DFT results

Compound  Symmetry  System  Functional  Remark  Result
amorphous mixed oxide of indium, gallium and zinc in the atomic proportions 4:1:1  -  In atom (neighbours O at 2.07, 2.09, 2.10, 2.19, 2.27 and 2.52 Å; nearest metal Zn at 3.03 Å; 4.99 Å from the defect) at an O vacancy (charge +1; the missing O was bonded to 1 In, 1 Ga and 2 Zn; nearest metals Ga at 1.7 Å, Zn at 2.3 Å, In at 2.4 Å, Zn at 2.5 Å and Zn at 3.3 Å)  LAK on r2SCAN geometries  a learned potential made the glass; it may ionize in a larger cell; this form is never the stable one in HSE06  Ns↑ − Ns↓ in the atom's PAW sphere 0.005 electrons; on-site p spin magnetisation within the PAW radius 0.003 electrons; net spin of d character in the atom's projector augmented-wave sphere 0.001 electrons
B-tantalum pentoxide  C2/c, #15  Er substituting for Ta (Er_Ta)  r2SCAN  -  erbium Bader net charge at a total defect charge of 0 2.23 e; erbium Bader net charge at a total defect charge of -2 2.23 e